Calculations on Pt2GeSi in Pmc21 with MACE-MPA-0 (machine-learned potential) (remark: without LO-TO splitting) yield a highest zone-center phonon frequency of 358 cm-1.
Calculations on MgYRh2Ga2 in P-3m1 with HSE06 (remark: without LO-TO splitting) yield a highest zone-center phonon frequency of 307 cm-1.
With r2SCAN, we obtain for AlSc4SiNO8 in P21/c, No. 14 (remark: without LO-TO splitting) a highest zone-center phonon frequency of 1059 cm-1.
With PET-OMat-S (machine-learned potential), we obtain for TiSeO5 in C2/c, No. 15 (remark: without LO-TO splitting) a highest zone-center phonon frequency of 912 cm-1.
With PBEsol, we obtain for Sr3Zn2P4 in C2/m (remark: without LO-TO splitting) a highest zone-center phonon frequency of 417 cm-1.
With PET-MAD-S 1.6 (machine-learned potential), we obtain for Cu5Si in C2/m, No. 12 (remark: without LO-TO splitting) a highest zone-center phonon frequency of 287 cm-1.
With PET-OMat-S (machine-learned potential), we obtain for MgGeZnSe3 in P3m1, No. 156 (remark: without LO-TO splitting) a highest zone-center phonon frequency of 250 cm-1.
Calculations on GaZr4B in P4/mcc, No. 124 with PET-OMAD-S (machine-learned potential) (remark: without LO-TO splitting) yield a highest zone-center phonon frequency of 439 cm-1.
With PET-OMat-S (machine-learned potential), we obtain for Rh8Fe2TiZrMg4 in I4/mmm, No. 139 (remark: without LO-TO splitting) a highest zone-center phonon frequency of 349 cm-1.
Calculations on Sn2CuAuPd4 in Pmmm, No. 47 (-1.5% (001) biaxial strain) with PBEsol (remark: without LO-TO splitting) yield a highest zone-center phonon frequency of 212 cm-1.
Calculations on AlKO2 in Pbca, No. 61 (-1.6% (001) biaxial strain) with PBEsol (remark: without LO-TO splitting) yield a highest zone-center phonon frequency of 911 cm-1.
Calculations on TaBiBa2O6 in R-3, No. 148 (at a pressure of 9 GPa) with PBEsol (remark: without LO-TO splitting) yield a highest zone-center phonon frequency of 814 cm-1.